Computed values

PBEsol (partly with r²SCAN force constants) + T-matrix and Boltzmann transport run on cubic boron arsenide, Na-for-B substitution, q = -2, Na relaxed into a vacancy–Na_i-like complex, phonon–electron scattering omitted, n_def = 1 × 10^20 cm^-3 (remark: the same calculation in r2SCAN missed its lab check on dopants that give free carriers; from a small supercell, whose images affect the defect strongly; rough, as a distortion around the defect is nearly unstable) finished: average phonon-defect scattering rate at 1.5 THz = 4.5 ns⁻¹, average phonon-defect scattering rate at 2 THz = 170 ns⁻¹, average phonon-defect scattering rate at 3 THz = 160 ns⁻¹, average phonon-defect scattering rate at 4 THz = 150 ns⁻¹, average phonon-defect scattering rate at 6 THz = 96 ns⁻¹, average phonon-defect scattering rate at 8 THz = 91 ns⁻¹
r²SCAN+rVV10 run on H/Si0.5Ge0.5(100)-(2×1) with 1 H on every dimer atom, reaction Si-H* + SiH2(NEt2)2 → Si-SiH2(NEt2)* + HNEt2 (ligand exchange on a hydrogen-ended surface), lateral cell area of 1.22 nm² (remark: not checked against measurements; one random arrangement of the alloy; the by-product is still bonded) finished: energy change from separated reactants to products still adsorbed on the surface = -0.05 eV, energy required to desorb the gaseous product = 0.10 eV
ωB97X-D3(BJ) run on the gas-phase protolysis HfH(CH3O)3 + H2 → HfH2(CH3O)2 + CH3OH finished: d(Hf–H) of the new bond in the first product = 1.87 Å, Hf-H Mayer BO (bond formed, product 1) = 0.95, partial atomic charge (Hirshfeld) on Hf in product 1 = 0.74 e, H–O internuclear separation for the new bond in the second-listed product = 0.96 Å, H–O Mayer bond order in the second product (new bond) = 0.98
PBEsol on r²SCAN geometries run on TiSi (Pnma), dissolved Zn, rich limits set by the pure elements or spontaneous vacancies, ignoring other compounds (remark: not checked against measurements) finished: Ti-rich equilibrium activation enthalpy of interstitial diffusion, with its most stable site as the zero of energy = 6.17 eV, Si-rich equilibrium activation enthalpy of interstitial diffusion, with its most stable site as the zero of energy = 4.46 eV
PBEsol on HSE06 geometries run on baddeleyite-type hafnia, C-for-O substitution adjacent to a Zr-for-Hf substitution, charge -1, spin 1/2, on the O site with 4 Hf at a mean 2.20 Å, about C1 symmetry, nucleus: Hf with 6 O at 2.04 to 2.27 Å and 1 C at 2.27 Å, 2.27 Å from the atom with the most spin (remark: this charge is never the stable one) finished: Voronoi atomic spin population ρ = 0.076 electrons
PBEsol ΔSCF on HSE06 geometries run on amorphous Al2O3 film on amorphous InGa3Zn2O8, Al atom (bonded to 5 O at 1.80 to 1.90 Å; bonded to the added O; 2.7 Å into the amorphous Al2O3 from the interface) at interstitial O (charge -2; 2.8 Å into the amorphous Al2O3 from the interface) in a stack (remark: atoms' shifts narrowly missed their lab check; one small model of the interface; includes a wider rearrangement of the stack; the frozen core made Al's shifts 12% off in test molecules) finished: core-level shift (CLS) of Al 2p from its mean binding energy inside the pristine (defect-free) amorphous Al2O3 = -1.43 eV, initial-state (IS) core-level shift ΔEIS of Al 2p, with the mean binding energy inside the defect-free amorphous Al2O3 taken as zero = -1.33 eV, screening contribution to the Al 2p binding-energy shift with respect to the average inside the a-Al2O3 without the defect = -0.10 eV
(RPA+rSE)@PBEsol//r²SCAN+rVV10 run on bare GaAs(110) following oxygen adsorption, 8.9 × 10¹⁴ cm⁻² O added, reaction H2O(g) → O(surface) + H2(g), A = 1.35 nm² per surface cell (remark: r2SCAN+rVV10 missed its lab check on metals; a rebuilt layer, which a real surface needn't reach) finished: mean energy change of the reaction on going from zero to this coverage = -0.41 eV
RPBE run on diffusion of the pair of substitutional S and a vacancy on Ni sites along the coincidence interface of NiAl(110) with Si-terminated 3C-SiC(111), 10:14 heterointerface supercell, azimuthal angle 10.9°, misfit strain of 1.4% and -0.6% accommodated in SiC (remark: the same calculation in r2SCAN missed its lab check; an idealized interface) finished: migration barrier Em, [001] direction = 3.10 eV, migration barrier Em, [1-10] direction = 3.10 eV, minimum migration barrier over directions, relative to the bulk value = 0.63 eV, migration barrier in the easiest direction minus the bulk's, plus the segregation energy = -1.70 eV
HSE06 hybrid DFT run on ZrSiO4 (I41/amd), La on Zr's site next to La on Zr's site, charge -1, spin 1/2, about Cs symmetry finished: net unpaired spin on all lanthanum atoms combined = 0.02 electrons, net unpaired spin on all oxygen atoms combined = 1.02 electrons, net unpaired spin on all silicon atoms combined = -0.02 electrons, net unpaired spin on all zirconium atoms combined = -0.01 electrons
binary-encounter-Bethe (BEB) theory on Hartree-Fock orbitals with an ωB97M-V threshold run on gaseous BF3(NCMe), name: (acetonitrile)trifluoroboron (remark: not checked against measurements; its ionization threshold is unsure) finished: Maxwell-averaged electron ionisation rate coefficient ⟨σv⟩ at Te = 2 eV = 2.6e-17 m³/s, Maxwell-averaged electron ionisation rate coefficient ⟨σv⟩ at Te = 3 eV = 4.3e-16 m³/s
r²SCAN with half a core hole run on amorphous InZnO_x (In/Zn = 1/5), O atom (neighbours Zn at 1.94 Å (which has 3 O), Zn at 2.00 Å (4 O), Zn at 2.00 Å (4 O), Zn at 2.09 Å (4 O); 2.35 Å from the defect) at an O vacancy (charge +2; the missing O was bonded to 4 Zn; nearest metals Zn at 2.0 Å, Zn at 2.4 Å, Zn at 2.4 Å, Zn at 2.5 Å and Zn at 3.2 Å) (remark: such values missed their lab check; a learned potential made the glass; includes a lasting rearrangement of the glass) finished: defect-induced shift of the same atom's O K-edge onset = -0.02 eV, O K-edge absorption centroid shift relative to the same atom without the defect = -0.38 eV
BEEF-vdW on rev-vdW-DF2 geometries run on bare (110)-oriented molybdenum surface, ordered monolayer of the phosphonic acid C6H2F5O3P (R-PO(OH)2 → RPO3H* + ½ H2, R = pentafluorophenyl) (remark: this kind of calculation missed its lab check) finished: optimal packing density among 2.86, 3.58 and 4.09 (lowest energy per molecule) = 4.09 molecules/nm²
r2SCAN meta-GGA run on F-43m InAs containing 5.6×10²⁰ cm⁻³ of Sc_In defects (3.12% of In sites), neutral dopants in a periodic supercell, lattice constants fixed at the undoped r2SCAN+rVV10 values, without SOC (remark: not checked against measurements) finished: computed host Eg without dopants = 0.128 eV, computed occupied–unoccupied gap of the doped cell on the sampled k-grid = 0.299 eV
r2SCAN meta-GGA run on VSi2 (P6222), free-standing 1.48 nm thick (0001) film, 7 atomic layers, 300 K, current along [10-10] (remark: not checked against measurements; magnetic here, unlike the bulk, perhaps spuriously) finished: ballistic-limit G/W = 5.00 G₀/nm, ballistic conductance per unit cross-sectional area = 0.263 ×10¹⁵ S/m², area-normalized ballistic conductance relative to bulk = 0.653, σ/σ_bulk (same constant τ) = 0.798, G↑/(G↑ + G↓) in the ballistic limit (↑ = majority spin) = 44 %
r²SCAN+rVV10 run on ferroelectric t-BaTiO3(001) (P4mm) between (001)-oriented iron plates with no voltage across them, 16 cation planes thick, ending in TiO2 below and BaO above, bcc Fe strained to fit the film, abrupt single-domain model, polarized away from the top interface, reached by spontaneous reversal from the opposite polarity (remark: the same calculation in HSE06 missed its lab check; carriers spilled into the film in r2SCAN+rVV10, so barriers and fields reflect a pinned band edge, not the interface) finished: electron Schottky barrier height with polarization pointing away from the interface = -0.11 eV, Φn (P pointing toward the interface) = -0.14 eV, EF − EV at the interface that the polarisation points away from = 2.33 eV, φBp at the interface where P points from the film into the electrode = 2.37 eV
DFT (PBEsol) run on amorphous InGaZnO4 with a surface OH density of 6.9 nm⁻², band of the Al-O stretch of O bonded to Al, Ga and In (mixed with the In-O stretch of O bonded to Al, Ga and In; one mode per cell) at the reacting site after the step O-AlMe(OiPr)* + H2O → O-Al(OH)(OiPr)* + CH4 (earlier: AlMe2(OiPr) monomer binds at O-H and loses Me as CH4), A_cell = 1.2 nm² (remark: one small patch, and a learned potential made the glass; the product may have lower forms) finished: avg. bond length (stretching bonds) = 1.788 Å
DD-PBE0 on HSE06 geometries run on wurtzite GaN (P63mc), Cd on Ga's site next to a vacancy of N, charge +1, spin 1/2, about Cs symmetry, nucleus: Cd with 3 N at 2.17 to 2.18 Å, part of the defect and with the most spin (remark: this charge is never the stable one) finished: Voronoi atomic spin population ρ = 0.169 electrons
PBEsol on HSE06 geometries run on theta-aluminum oxide (C2/m), Mg-for-Al substitution adjacent to an interstitial H atom, charge -1, spin 1/2, on the Al site with 6 O at a mean 1.93 Å, about C1 symmetry, nucleus: Al with 4 O at 1.77 to 1.79 Å and 1 H at 1.99 Å, 1.99 Å from the atom with the most spin (remark: this charge is never the stable one) finished: Voronoi atomic spin population ρ = 0.039 electrons
r2SCAN meta-GGA run on V_Si(H)_2 complex in the near-interface region of HfO2 on Si(001), 3.1 Å into the silicon from its upper (001) interface with HfO2 (interface 1) (remark: one site in one model; includes a wider rearrangement of the stack; its rebonding leaves an atom further out short of a bond; not checked against measurements) finished: passivation energy relative to H2 molecules (negative if exothermic) with the Fermi level at Si midgap = -1.26 eV
r²SCAN+rVV10 run on polar orthorhombic (Pca21) ZrO2 with La on 3.12% of the cation sites and H on 1.56% of the anion sites, stress-free, one quasi-random Zr31LaO63H cell (remark: not checked against measurements) finished: bulk modulus (Voigt–Reuss–Hill average) = 205 GPa, Hill-averaged shear modulus = 105 GPa
r²SCAN+rVV10 run on vacuum-separated Hf0.5Zr0.5O2 (011) slab containing 8 cation planes and constructed from the non-centrosymmetric orthorhombic structure (space group Pca2_1), 2 H2O adsorbed for every 37 Å² of each face, alternately stacked Hf and Zr planes, polar direction parallel to c (remark: this method missed its lab check; includes the effect of the field from its faces' net charge; the bare film is only metastable; it may have no barrier to the lower form; only metastable) finished: ΔE_ads per H2O vs. the bare slab (exothermic if negative) = -1.775 eV
r2SCAN meta-GGA run on CoAl (Pm-3m), in compression along [110], other stresses relaxed (remark: run without spin, though a magnetic state lies lower at the highest stress) finished: transverse strain perpendicular to the loading direction and to [001] at 12% compressive strain = 0.3 %, transverse strain perpendicular to the loading direction and to [001] at 13% compressive strain = 0.3 %, transverse strain perpendicular to the loading direction and to [001] at 14% compressive strain = 0.4 %
HSE06 hybrid DFT run on Si vacancy with added H near the interface of Si3N4 on Si(001), 1.2 Å deep in Si, measured from interface 1 (remark: one site in one model; one charge is only metastable; the passivant doesn't stay bonded at the defect; includes a wider rearrangement of the stack; its rebonding leaves an atom further out short of a bond; its depth differs with its charge; this method missed its lab check) finished: thermodynamic charge-state transition energy (+1/-1) from the top of the silicon valence band = -0.31 eV, thermodynamic charge-state transition energy (0/-1) from the top of the silicon valence band = -0.89 eV
r²SCAN with a full core hole run on amorphous InGaO_x (In/Ga = 2/1), O atom (neighbours Ga at 1.81 Å (which has 4 O), Ga at 1.90 Å (4 O), In at 2.13 Å (6 O); 3.4 Å from the defect) at an O vacancy (charge 0; the missing O was bonded to 1 In and 2 Ga; nearest metals In at 1.5 Å, Ga at 1.9 Å, In at 3.2 Å, Ga at 3.2 Å and Ga at 3.4 Å), broadening = 1 eV, energy calibrated to expt. ZnO peak (remark: not checked against measurements; a learned potential made the glass; includes a lasting rearrangement of the glass) finished: O K-edge XAS peak cross-section (1st of 2 peaks) = 1.11 Mb, maximum cross-section σ_max of O K-edge absorption peak 2 of 2 = 0.96 Mb
rev-vdW-DF2 run on reaction Sc(Me-amd)Cp2* → Sc(cyclo[CCHCHCHCH])(Me-amd)(Cp)* + H* on Al/Sc-terminated Al3Sc(111) precovered with 2.0 Me-amd per nm², 2.03 nm² cell, Me-amd: N,N'-dimethylacetamidinate finished: C-H separation at the saddle point for the dissociating bond = 1.72 Å, magnitude of the imaginary frequency at the transition state in the rigid-slab approximation = 1002 cm-1, Bader charge on the adsorbate in the transition state (net) = -0.97 e, ZPE correction to Ea,fwd = -0.20 eV
LAK on r²SCAN geometries run on amorphous InGaO_x (In/Ga = 1/5), O atom (bonded to 1 In and 2 Ga; 2.97 Å from the defect) at an O vacancy (charge +2; the missing O was bonded to 1 In and 2 Ga; nearest metals Ga at 2.1 Å, Ga at 2.4 Å, In at 2.5 Å, Ga at 3.6 Å and Ga at 3.6 Å) (remark: such values missed their lab check; a learned potential made the glass; includes a lasting rearrangement of the glass; the sign means little, as η is near 1) finished: ¹⁷O C_Q = 5.39 MHz
PBEsol ΔSCF on r²SCAN+rVV10 geometries run on bare (110)-oriented tantalum surface, C atom (in C5H5; bonded to H and 2 C, and to 2 Ta of the surface; one of 4 alike) of the adsorbed product of the step RuCp2 → Ru(C5H5)* + C5H5*, adsorbed at an areal density of 0.81/nm² (remark: its lab check passed, but had no case like this; the product may have lower forms) finished: binding energy of the C 1s photoemission line (zero at the Fermi level, calibrated using one measured line) = 284.25 eV
PBE0-D3(BJ)/SMD//B3LYP-D4 run on aqueous-phase Si–F hydrolysis of Si(OH)3-F by H2O, +2 explicit H2O, pure H2O, associative (remark: this method missed its lab check; in ωB97M-V/SMD it lies below a neighboring minimum, so is no barrier from that side) finished: Gibbs free energy change from the isolated reactants to the second transition state (involving 2 H transfers) at 25 °C = 56.2 kJ/mol
HSE06 on r²SCAN geometries run on a-InGaZnO (In:Ga:Zn = 2:3:1), O atom (bonded to 1 In and 2 Ga; 2.78 Å from the defect) at an O vacancy holding one H (charge +1; as H on metal; the missing O was bonded to 1 In and 2 Ga; nearest metals Ga at 1.8 Å, In at 2.2 Å, Ga at 2.5 Å, Ga at 3.4 Å and Ga at 3.8 Å) (remark: such values missed their lab check; a learned potential made the glass; the sign means little, as η is near 1) finished: ¹⁷O C_Q = 4.45 MHz
r2SCAN meta-GGA run on wurtzite aluminum nitride (P6_3mc), Ti-for-Al substitution, total spin moment of 1 μB in the 0 charge state and 2 μB in the -1 charge state (remark: such values missed their lab check) finished: full width at half maximum of the emission band at 0 K for hole capture at charge -1 = 0.55 eV
optB86b-vdW run on bilayer of GaSe-type GaInS2 (S-Ga-In-S from the bottom) on PtSe2 midway between AbC AccA and AbC BaaB stacking, registry given bottom first, anions in caps, strained to a shared lattice constant a (remark: not checked against measurements; sensitive to the choice of valence shells) finished: energy relative to AbC AccA stacking = 18.63 meV per unit cell, interlayer distance between facing atomic planes = 3.142 Å
HSE06 hybrid DFT run on cubic Sc2O3 (Ia-3), As on O's site finished: nearest-neighbour As–O distance, charge state +7 = 1.80 Å, Δr(As) from the lattice site, q = +7 = 1.86 Å